CH₃CH(CH₃)OH* on Ir(111) by rev-vdW-DF2 => shortest bond from adsorbate O to surface Ir 2.25 Å, C-C bond length within the adsorbate 1.51 Å, C-O bond length within the adsorbate 1.48 Å
freestanding (101)-oriented tetragonal Hf₀.₅Zr₀.₅O₂ (P42/nmc) thin film with a thickness of 5 cation layers, -1.5% equibiaxial strain, adsorbate-free, plane-by-plane Hf/Zr alternation, hkl relative to a 3.6 × 3.6 × 5.2 Å cell by r²SCAN+rVV10 (remark: not checked against measurements) => mean cation Bader charge in cation layer 1 (counted from the polarization's positive face) 2.67 e, mean cation Bader charge in cation layer 2 (counted from the polarization's positive face) 2.69 e, mean cation Bader charge in cation layer 3 (counted from the polarization's positive face) 2.69 e, mean cation Bader charge in cation layer 4 (counted from the polarization's positive face) 2.69 e, mean cation Bader charge in cation layer 5 (counted from the polarization's positive face) 2.67 e
Mg and Ta co-doped wurtzite AlN (25% and 12.5% of cation sites, respectively), (0001) film, biaxial strain ε = +1%, one quasi-random cation arrangement in an Al₃₀Mg₁₂Ta₆N₄₈ cell by r²SCAN+rVV10 (remark: not checked against measurements) => longitudinal sound speed along c at open circuit 7.73 km/s
reduced-density amorphous InGaZnO₄ (ρ = 5.53 g cm⁻³), O atom (neighbours Ga at 1.84 Å (which has 4 O), Zn at 1.85 Å (4 O), Zn at 1.96 Å (4 O); H at 2.24 Å; 2.24 Å from the defect) at interstitial H (charge 0; as H on metal; nearest metals Zn at 1.7 Å, Zn at 1.7 Å, Ga at 3.0 Å, Zn at 3.3 Å and In at 3.4 Å) by DFT-r2SCAN (remark: a learned potential made the glass; the structure isn't a minimum in HSE06; this form is never the stable one in HSE06) => isotropic ¹⁷O hyperfine coupling -62.0 MHz, principal ¹⁷O hyperfine value (smallest in size) -39.0 MHz, principal ¹⁷O hyperfine value (middle in size) -39.0 MHz, principal ¹⁷O hyperfine value (largest in size) -108 MHz
monoclinic HfO₂ (P2₁/c), Li_{Hf}, charge -2, spin 1/2, about C1 symmetry, nucleus: Hf with 7 O at 2.04 to 2.22 Å, 2.21 Å from the atom with the most spin by DFT-HSE06 (remark: this charge is never the stable one) => net spin on the atom (in its Voronoi cell) -0.011 electrons, net p spin on the atom (in its PAW sphere) -0.001 electrons, net d spin on the atom (in its PAW sphere) -0.012 electrons
alpha-quartz SiO₂, nearest-neighbor Zr_{Si}–Hᵢ pair, charge -1, C1 symmetry, local vibrational mode: the highest of 4, mainly a stretch of Zr-H by PBEsol at r²SCAN's lattice => harmonic wavenumber (72-site cell, one k-point) 1580 cm-1
gaseous MoBr3⁻, quintet, anion of: molybdenum tribromide by ωB97X-D3(BJ) => zero-point energy 0.053 eV
near-interface O vacancy in a-Al₂O₃/β-Ga₂O₃(-201), 1.1 Å into the β-Ga2O3 from interface 1, total charge +2, reaction: H in the O vacancy + H on a nearby anion → the vacancy + H2 by r²SCAN + harmonic transition-state theory (remark: one path at one site in one model; the reactants have a lower arrangement; only H's modes are counted, with one too many at the saddle; no tunnelling; not checked against measurements) => kinetic isotope effect on the forward rate, hydrogen over deuterium (at 125 °C) 2.0, kinetic isotope effect on the forward rate, hydrogen over deuterium (at 400 °C) 1.4
hexagonal Ir1 Li1 (P-6m2) by RPBE + Boltzmann transport (remark: the same calculation in r2SCAN missed its lab check) => electron mean free path at 295 K, as ρλ over the phonon-limited resistivity (along a) 8.14 nm, electron mean free path at 295 K, as ρλ over the phonon-limited resistivity (along c) 5.67 nm, current-weighted electron mean free path at 295 K (along a) 8.90 nm, current-weighted electron mean free path at 295 K (along c) 8.80 nm
the gas-phase reaction Mg(iPr-amd)2 + NH3 → Mg(NH2)(iPr-amd) + HiPr-amd, iPr-amd: N,N'-diisopropylacetamidinato by ωB97M-V//PBE0-D3(BJ) (remark: not checked against measurements; the saddle lies below the separated products; the reactants first form a complex; the barrier from the reactants' complex may be much higher) => activation enthalpy at 298 K (one step, from separated reactants) -9.4 kJ/mol, Gibbs energy of activation at 298 K and 1 bar (one step, from separated reactants) 41 kJ/mol, Gibbs energy of activation at 500 K and 1 bar (one step, from separated reactants) 75 kJ/mol, Gibbs energy of activation at 700 K and 1 bar (one step, from separated reactants) 108 kJ/mol
amorphous Ga₂O₃ (a-Ga₂O₃), O atom (bonded to 3 Ga at 1.85 to 1.90 Å) (the higher in coupling of 2 such), melt-quench model no. 3, without defects by r²SCAN with semicore states (remark: such values missed their lab check; a learned potential made the glass) => quadrupole coupling C_Q of ¹⁷O 5.28 MHz
gaseous Ga(O2CH)2, name: bis(formato)gallium by CCSD(T)//ωB97X-D3(BJ) (remark: not checked against measurements) => vertical ionization energy 8.65 eV, adiabatic ionization energy 7.04 eV, vertical electron affinity 1.59 eV, adiabatic electron affinity (the anion is rearranged) 2.63 eV, anion vertical detachment energy (the anion is rearranged) 3.85 eV